wurtzite AlN doped with Hf (18.8% of cation sites), charge-compensated by cation vacancies (6.25% of cation sites), zero stress, one Al₃₆Hf₉N₄₈ special quasirandom structure (SQS) by r²SCAN (remark: the same calculation in r2SCAN+rVV10 missed its lab check) -> optical permittivity perpendicular to c 4.76, optical permittivity along c 5.02
Y-doped wurtzite GaN with Y on 8.33% of cation sites, (0001)-oriented film at -1% biaxial strain, single Ga₄₄Y₄N₄₈ special quasirandom structure by r²SCAN (remark: the same calculation in r2SCAN+rVV10 missed its lab check) -> optical permittivity perpendicular to c 5.51, optical permittivity along c 5.72
In-doped wurtzite AlN with In on 33.3% of cation sites, (0001)-oriented film at -1% biaxial strain, single Al₃₂In₁₆N₄₈ special quasirandom structure by GGA-PBEsol (remark: the same calculation in r2SCAN+rVV10 missed its lab check) -> optical permittivity perpendicular to c 5.43, optical permittivity along c 5.74
wurtzite AlN co-doped with Zn (16.7% of cation sites) and Si (16.7% of cation sites), (0001)-oriented film at -3% biaxial strain, single Al₃₂Zn₈Si₈N₄₈ special quasirandom structure by r2SCAN+rVV10 (remark: this method missed its lab check) -> optical permittivity perpendicular to c 4.41, optical permittivity along c 4.70
Gd-doped wurtzite AlN with Gd on 4.17% of cation sites, zero stress, one Al₄₆Gd₂N₄₈ special quasirandom structure (SQS) by HSE (remark: the same calculation in r2SCAN+rVV10 missed its lab check) -> optical permittivity perpendicular to c 4.28, optical permittivity along c 4.44
wurtzite AlN co-doped with Ca (8.33% of cation sites) and Ti (8.33% of cation sites), zero stress, one Al₄₀Ca₄Ti₄N₄₈ special quasirandom structure (SQS) by r2SCAN+rVV10 (remark: this method missed its lab check) -> optical permittivity perpendicular to c 4.72, optical permittivity along c 4.99
wurtzite GaN co-doped with Be (16.7% of cation sites) and Sn (16.7% of cation sites), zero stress, one Ga₃₂Be₈Sn₈N₄₈ special quasirandom structure (SQS) by HSE (remark: the same calculation in r2SCAN+rVV10 missed its lab check) -> optical permittivity perpendicular to c 5.34, optical permittivity along c 5.52
wurtzite AlN with Y on 8.33% of the cation sites, (0001) film at +1% biaxial strain, one quasi-random Al44Y4N48 cell by LDA (remark: the same calculation in r2SCAN+rVV10 missed its lab check) -> optical permittivity perpendicular to c 4.78, optical permittivity along c 4.96
wurtzite AlN with B on 12.5% of the cation sites and La on 12.5% of the cation sites, stress-free, one quasi-random Al36B6La6N48 cell by HSE (remark: the same calculation in r2SCAN+rVV10 missed its lab check) -> optical permittivity perpendicular to c 4.80, optical permittivity along c 4.90
Ga-doped wurtzite Al₀.₆₇Sc₀.₃₃N with Ga on 16.7% of cation sites, (0001)-oriented film at +1% biaxial strain, single Al₂₄Sc₁₆Ga₈N₄₈ special quasirandom structure by LDA (remark: the same calculation in r2SCAN+rVV10 missed its lab check) -> optical permittivity perpendicular to c 5.58, optical permittivity along c 5.89
wurtzite Al0.75Sc0.25N with Si on 18.8% of the cation sites and compensating vacancies on 6.25% of the cation sites, stress-free, one quasi-random Al24Sc12Si9N48 cell by HSE (remark: the same calculation in r2SCAN+rVV10 missed its lab check) -> optical permittivity perpendicular to c 4.64, optical permittivity along c 4.83
Sc-doped wurtzite GaN with Sc on 41.7% of cation sites, (0001)-oriented film at +2% biaxial strain, single Ga₂₈Sc₂₀N₄₈ special quasirandom structure by LDA (remark: the same calculation in r2SCAN+rVV10 missed its lab check) -> optical permittivity perpendicular to c 6.37, optical permittivity along c 6.62
wurtzite Al0.67Sc0.33N with Si on 4.17% of the cation sites and C on 4.17% of the anion sites, stress-free, one quasi-random Al30Sc16Si2C2N46 cell by GGA-PBEsol (remark: the same calculation in r2SCAN+rVV10 missed its lab check) -> optical permittivity perpendicular to c 5.56, optical permittivity along c 5.93
Dy-doped wurtzite GaN with Dy on 8.33% of cation sites, zero stress, one Ga₄₄Dy₄N₄₈ special quasirandom structure (SQS) by r2SCAN+rVV10 (remark: this method missed its lab check) -> optical permittivity perpendicular to c 5.61, optical permittivity along c 5.75
wurtzite AlN co-doped with Ca (16.7% of cation sites) and Si (16.7% of cation sites), (0001)-oriented film at -1% biaxial strain, single Al₃₂Ca₈Si₈N₄₈ special quasirandom structure by r²SCAN (remark: the same calculation in r2SCAN+rVV10 missed its lab check) -> optical permittivity perpendicular to c 4.45, optical permittivity along c 4.59
wurtzite AlN co-doped with Mg (16.7% of cation sites) and Ti (16.7% of cation sites), (0001)-oriented film at +1% biaxial strain, single Al₃₂Mg₈Ti₈N₄₈ special quasirandom structure by GGA-PBEsol (remark: the same calculation in r2SCAN+rVV10 missed its lab check) -> optical permittivity perpendicular to c 5.43, optical permittivity along c 5.84
Y-doped wurtzite AlN with Y on 50% of cation sites, zero stress, one Al₂₄Y₂₄N₄₈ special quasirandom structure (SQS) by r²SCAN (remark: the same calculation in r2SCAN+rVV10 missed its lab check) -> optical permittivity perpendicular to c 5.45, optical permittivity along c 5.55
wurtzite GaN co-doped with Li (8.33% of cation sites) and Ta (8.33% of cation sites), zero stress, one Ga₄₀Li₄Ta₄N₄₈ special quasirandom structure (SQS) by GGA-PBEsol (remark: the same calculation in r2SCAN+rVV10 missed its lab check) -> optical permittivity perpendicular to c 6.32, optical permittivity along c 6.73
wurtzite Al0.75Sc0.25N with compensating vacancies on 2.08% of the cation sites and compensating vacancies on 2.08% of the N sites, stress-free, one quasi-random Al35Sc12N47 cell by GGA-PBEsol (remark: the same calculation in r2SCAN+rVV10 missed its lab check) -> optical permittivity perpendicular to c 5.26, optical permittivity along c 5.61
wurtzite AlN co-doped with Zn (8.33% of cation sites) and Si (8.33% of cation sites), (0001)-oriented film at -1% biaxial strain, single Al₄₀Zn₄Si₄N₄₈ special quasirandom structure by LDA (remark: the same calculation in r2SCAN+rVV10 missed its lab check) -> optical permittivity perpendicular to c 4.58, optical permittivity along c 4.85
wurtzite Al₀.₆₇Sc₀.₃₃N co-doped with Zn (8.33% of cation sites) and Hf (8.33% of cation sites), zero stress, one Al₂₄Sc₁₆Hf₄Zn₄N₄₈ special quasirandom structure (SQS) by LDA (remark: the same calculation in r2SCAN+rVV10 missed its lab check) -> optical permittivity perpendicular to c 5.87, optical permittivity along c 6.34
Sc-doped wurtzite GaN with Sc on 50% of cation sites, (0001)-oriented film at +3% biaxial strain, single Ga₂₄Sc₂₄N₄₈ special quasirandom structure by GGA-PBEsol (remark: the same calculation in r2SCAN+rVV10 missed its lab check) -> optical permittivity perpendicular to c 6.65, optical permittivity along c 7.12
wurtzite GaN co-doped with Ca (16.7% of cation sites) and Ti (16.7% of cation sites), (0001)-oriented film at +2% biaxial strain, single Ga₃₂Ca₈Ti₈N₄₈ special quasirandom structure by LDA (remark: the same calculation in r2SCAN+rVV10 missed its lab check) -> optical permittivity perpendicular to c 6.63, optical permittivity along c 6.74
wurtzite GaN co-doped with Ca (33.3% of cation sites) and Nb (16.7% of cation sites), zero stress, one Ga₂₄Ca₁₆Nb₈N₄₈ special quasirandom structure (SQS) by HSE (remark: the same calculation in r2SCAN+rVV10 missed its lab check) -> optical permittivity perpendicular to c 5.48, optical permittivity along c 5.41